formula  space group  theory  electronic density of states near the Fermi level (within about 0.2 eV) [states/eV per atom]  mean magnitude of the group velocity on the Fermi surface [10⁵ m/s]
1T-TiTe2  P-3m1  rVV10  0.522  3.736